Calculated properties

With DFT-r2SCAN, we obtain for copper iodide (CuI) [F-43m] (shear plane (111), shear direction [11-2], remaining stresses zero) a d_min(Cu–I) at peak stress (neighbor pairs of the unstrained lattice) of 2.59 Å and a longest Cu-I distance at maximum stress among pairs that are neighbours in the undeformed lattice of 2.77 Å.